Calculated properties

1. Fe5GaSn2 (I4/mmm): PBEsol+DMFT largest screened d-shell local moment in the paramagnetic phase 2.366 μ_B, maximum equal-time d-shell moment 2.615 μ_B
2. B2SbAs (P3m1, no. 156): DFT-PBEsol E − E(Cm order, 44% unlike pairs) 9.654 meV/atom
3. Ba-Ag-Ga compound BaAgGa3 (I4mm, no. 107): SCAN+rVV10 calculated band gap 0.00 eV
4. V5Tl (Cmmm): DFT-PBEsol Debye temperature derived from elastic moduli 404.1 K
5. Ru2Ni3Al3Si2 (ruthenium nickel aluminum silicide) (Amm2, no. 38), +3% equibiaxial strain in (001), other strain components zero: PET-MAD-S 1.6 (machine-learned potential) elastic strain energy 26.82 meV/atom, average in-plane stress (tensile positive) 11.07 GPa
6. CsInAs (cesium indium arsenide) (C2/m, no. 12): DFT-PBEsol ⟨d⟩ from the Cs site to its 3 NNs 3.469 Å
7. W-Ru-Co compound WRu2Co (Pmm2, no. 25), same cell size and shape as NbRu2Co: optB88-vdW average DOS within approximately ±0.2 eV of the Fermi level 0.876 states/eV per atom
8. Ru-Fe-Zn compound RuFeZn4 (Pmmm, no. 47): DFT-PBEsol volumetric mass density 8.918 g/cm^3, average nearest-neighbor distance ⟨d_NN⟩ 2.593 Å, a-axis lattice constant 2.602 Å, cell parameter along the b axis 3.717 Å, lattice parameter c 8.057 Å, ⟨d⟩ from the Zn site to its 12 NNs 2.640 Å